Calculated properties

RPBE on r²SCAN geometries run on Si(100)-2×1 fully covered by Br-Si-Si-Br dimers, one impact of a neutral 50 eV Ar atom, incident along the normal, on a line that passes 0.53 Å from Si 2.5 Å below the top and 1.39 Å from Si 3.8 Å below the top, slab at 0 K, at the moment of the greatest force on the projectile (remark: not checked against measurements; one trajectory, not a mean) finished: potential energy with respect to the substrate at rest and the projectile at infinite separation = 25.03 eV
HSE06 run on substitutional N at the O site in amorphous In2O3, O site whose first shell was In at 2.06, 2.08, 2.19 and 2.24 Å, electron chemical potential at the CBM, atomic chemical potentials set by ½N2 and ½O2 (remark: a learned potential made the glass; not checked against measurements, and a related check on crystals missed; a single hole may be bound too weakly; one site in one model) finished: E_form, charge state 0 = 5.17 eV
one-shot HSE06 on r²SCAN+rVV10 orbitals and geometries run on isolated slab with 6 metal-atom layers built from bulk ferroelectric Pca21 HfO2 in the (100) orientation, polar axis along c, each face with 1 extra O in peroxide form per 25 Å² surface cell (remark: not checked against measurements) finished: E_surf (mean of both faces, relative to the crystal and free O2 at 0 K) = 1.71 J m-2, relative energy ΔE taking the bulk m-phase (P21/c) and isolated O2 at 0 K as zero = 521.0 meV per cation, relative energy of the parent bulk polymorph, referenced to bulk monoclinic P21/c = 71.9 meV per cation, adsorption energy per O atom as peroxide, relative to the bare film and O2 (negative if favorable) = 0.281 eV, IE shift vs. bare film (from bulk E_v, avg. of both faces) = -0.23 eV
r²SCAN+rVV10 run on ZrO2 with the monoclinic P21/c structure, Ga acceptors on 6.25% of the cation sublattice, O-site vacancies (1.56%) providing charge compensation, in-plane lattice fixed to the polar phase's (111) plane at +1% biaxial strain, most stable orientation of this phase, one Zr30Ga2O63 special quasirandom structure (remark: not checked against measurements) finished: calculated energy band gap (counting any defect levels) = 4.00 eV